{"compound": "Sn2PdLa", "space_group": "Cmcm", "system": "r2SCAN structure, axes a < c < b", "method": "DFT (PBEsol)", "ballistic conductance per area (across the (111) plane) [×10¹⁵ S/m²]": 0.435}
{"compound": "Σ19 (116)[1-10] symmetric tilt grain boundary in bcc Mo", "method": "LAK + Landauer transport", "remark": "the same calculation in r2SCAN missed its lab check", "specific resistance [fΩ m²]": 0.902, "mean electron reflection probability [%]": 51.8, "Landauer conductance per area [×10¹⁵ S/m²]": 0.5750}
{"compound": "tetragonal P4mm BaTiO3(001) ferroelectric capacitor with Rh(001) electrodes under short-circuit boundary conditions", "system": "16 cation planes thick, ending in TiO2 below and BaO above, fcc Rh strained to fit the film, abrupt single-domain model, polarized toward the top interface", "method": "HSE06 band edges on the r2SCAN+rVV10 line-up", "remark": "this method missed its lab check", "electron barrier (interface that the polarization points away from) [eV]": 0.83, "electron barrier (interface that the polarization points toward) [eV]": 1.19, "hole barrier (interface that the polarization points away from) [eV]": 2.51, "hole barrier (interface that the polarization points toward) [eV]": 2.15}
{"compound": "gaseous MoCpF", "system": "name: (cyclopentadienyl)fluoromolybdenum", "method": "r2SCAN-D4//ωB97X-D3(BJ)", "remark": "the singlet is spin-contaminated, so the true gap is probably about twice this", "electronic energy of the singlet relative to the triplet [eV]": 0.22}